First-principles data

## FeSi-type CoSi
r2SCAN results
mean E_vac for a set of vacancies: 1.28 eV

## Co2TiGa (Fm-3m)
r2SCAN results
mean E_vac for a set of vacancies: 1.54 eV